First-principles data

Q: What does r2SCAN ΔSCF on r2SCAN+rVV10 geometries give for a surface Ru atom (bonded to 9 Ru, and to O of the adsorbate; level with the adsorbate-free surface's top heavy atom) beside intact adsorbed H2O on bare Ru(0001) slab (coverage 0.99 per nm²)?
A: The Ru 3d5/2 core-level binding energy (CLBE, Fermi-level reference, aligned to one measured peak) is 279.83 eV, the Ru 3d5/2 relative binding energy (substrate line set to zero) is -0.17 eV, the Ru 3d5/2 CLS in the initial-state approximation, relative to the substrate peak is -0.12 eV and the final-state contribution to the Ru 3d5/2 core-level shift relative to the substrate peak is -0.05 eV.